Crystal  Symmetry  System  Method  Result
InAuAg2  R3m, no. 160  on the lattice of Ag2ZnIn  PBEsol  ρλ along the c-axis 11.49 10⁻¹⁶ Ω m²
CsC2O2  C2/m, no. 12  -2.4% uniaxial strain along [010]  HSE06+BSE  lowest direct exciton binding energy 2.895 eV
AlCoRu  Cmcm, no. 63  -  MACE-MPA-0 (machine-learned potential)  heat of formation -0.2 eV atom⁻¹
SnSi2  Imm2, no. 44  on the lattice of GeSi2  r²SCAN  average nearest-neighbour interatomic distance 2.314 Å; average nearest-neighbor distance at the 4-coordinate Sn site 2.457 Å